Calculated properties

Task: estimate the DFT (r2SCAN) result for the (11-20) face of Pt3Cu [R-3m] (6.8 Å thick film).
Answer: D(E) averaged from about 0.2 eV below to about 0.2 eV above E_F 1.231 states/eV per atom

Q: What does DFT-PBEsol give for a (100) film of ZnIn8 (about 10 Å thick ({110} on the underlying cubic axes), with Mg for the outermost In)?
A: The D(E) averaged from about 0.2 eV below to about 0.2 eV above E_F is 0.375 states/eV per atom.

Task: estimate the DFT-PBEsol result for the (0001) face of MgGa2 [P63/mmc] (10.2 Å thick film).
Answer: D(E) averaged from about 0.2 eV below to about 0.2 eV above E_F 0.389 states/eV per atom

Task: estimate the DFT (r2SCAN) result for the (10-10) face of Hf2TiAl3 [P63/mmc] (4.6 Å thick film).
Answer: D(E) averaged from about 0.2 eV below to about 0.2 eV above E_F 1.100 states/eV per atom

Q: What does hybrid DFT (HSE06) give for the (100) face of YbAg2Si2 [I4/mmm] (4.1 Å thick film) (remark: doubtful)?
A: The D(E) averaged from about 0.2 eV below to about 0.2 eV above E_F is 0.552 states/eV per atom.

Task: estimate the hybrid DFT (HSE06) result for a (010) film of SrRuSi2 (about 8 Å thick (on the ordered crystal's own axes), with Fe for the outermost Ru).
Answer: D(E) averaged from about 0.2 eV below to about 0.2 eV above E_F 0.255 states/eV per atom, spin polarization near the Fermi level 14.19 % and largest on-site spin moment 2.707 Bohr magnetons

Task: estimate the vdW-DF2 result for the (001) face of Au5Zn2 [C2/c] (3.7 Å thick film).
Answer: D(E) averaged from about 0.2 eV below to about 0.2 eV above E_F 0.270 states/eV per atom

Task: estimate the DFT (r2SCAN) result for La6Co2N [C2/m].
Answer: D(E) averaged from about 0.2 eV below to about 0.2 eV above E_F 0.838 states/eV per atom